Calculated properties

At the PBEsol level, K3In2Br5 (I4/mmm, #139) ((100)-plane biaxial strain: -2.4%) shows a volume of 34 Å³ per atom.

At the PBEsol level, W3As4 (I4/mmm, #139) (lattice fixed to that of W3Si4) shows a theoretical band gap of 0.0 eV.

At the HSE06 level, LaOs2Zn2C (P4/mmm, #123) shows a density of states within about 0.2 eV of the Fermi level of 0.415 states/eV per atom, a shear modulus (Hill average) of 100.2 GPa, a Young's modulus (Hill average) of 252.2 GPa, an elastic constant C11 of 397.5 GPa, an elastic constant C12 of 102.9 GPa and an elastic constant C13 of 92.78 GPa.

According to LDA, Ga2BPAs2 (Imm2, #44) ((001)-plane biaxial strain: +2%) has a volume of 19 Å³ per atom.

At the r2SCAN level, K2MoOCl5 (I4mm) (-2% uniaxial strain along [100]) shows a magnetic moment of 0.1 μB per atom.

At the HSE06 level, Co4Ni5Pt (Amm2) (+5.4% shear strain between [100] and [001]) (remark: doubtful: the cells may be in different spin or electronic states, so their differences needn't come from the stated change) shows a density of states within about 0.2 eV of the Fermi level of 0.195 states/eV per atom, a spin polarisation near the Fermi level of 3.63 % and a largest spin moment on one atom of 2.278 μB.

According to r2SCAN, MnPd4Ag (P-1, #2) (lattice fixed to that of MnPd4Cu) has a magnetic moment of 0.0 μB per atom.

According to HSE03, WN (P63mc) has a theoretical band gap of 0.0 eV.

At the AK13 level, Ca2HfTiO6 (P4/mbm, #127) (remark: doubtful) shows a hole mass (harmonic mean over directions) of 0.890 m_e.

According to evGW0@r2SCAN, C5H5Br2N (Pca21, #29) (at 6 gigapascals) has a theoretical band gap of 4.5 eV.

According to BEEF-vdW, InGaAs2 (P3m1, #156) has a lowest optical phonon at the zone centre (negative if imaginary) of 42.43 cm⁻¹.

Experiment gives PtNi (disordered, Fm-3m) a saturation moment per atom of 0.25 μB (disordered, vibrating sample magnetometer). At the PBEsol+SOC level, PtNi (Pmmn, #59) shows a magnetic moment of 0.5 μB per atom.

According to rSCAN, NaCl-type yttrium monoselenide (at 4.5 gigapascals) has a density of states within about 0.2 eV of the Fermi level of 0.460 states/eV per atom and a mean Fermi velocity of 9.047 10⁵ m/s.

At the PBEsol level, HgAsP (C2, #5) (-1.2% [010] uniaxial strain) shows a density of states within about 0.2 eV of the Fermi level of 0.305 states/eV per atom and a uniaxial stress, positive in tension of -1.349 GPa.

At the PBEsol level, YF3 (yttrium fluoride) (P63/mmc, #194) shows a theoretical smallest direct gap of 7.604 eV.

At the PBEsol level, Ag2HgSnSTe3 (Cm, #8) ((010)-plane biaxial strain: +0.8%) shows a theoretical band gap of 0.0 eV.

At the PBEsol level, Hg3Zn2S5 (R3m) (on the lattice of Hg3Zn2Se5) shows a theoretical band gap of 0.0 eV.

At the r2SCAN+rVV10 level, MnSnS4 (P2/m, #10) (↑↓↑↓ spin stacking of (001) planes) shows a density of 4.050 g/cm³ and a mean distance to the nearest neighbour of 2.411 Å.

At the PBEsol level, Zr3NbAl2C2 (P-3m1, #164) (P-3m1 configuration, 0% heteroatomic pairs) shows a density of states within about 0.4 eV of the Fermi level of 0.425 states/eV per atom and an energy relative to the P3m1 order of 8.746 meV/atom.

At the r2SCAN level, BaRh2S6 (P-31m) shows a volume of 21 Å³ per atom.

According to PBEsol, Tl6AlGaPtO8 (F-43m, #216) has a volume of 16 Å³ per atom.

At the M11 level, Mg2Zn4Se5Te (Cm, #8) shows a theoretical band gap of 7.1 eV.

According to AM05+SOC, CrPd2PtNi4 (P4/mmm, #123) (remark: not the ground state) has a magnetic moment of 0.2 μB per atom.

At the r2SCAN level, La2YNi9 (R-3m, #166) shows a density of states within about 0.4 eV of the Fermi level of 0.926 states/eV per atom.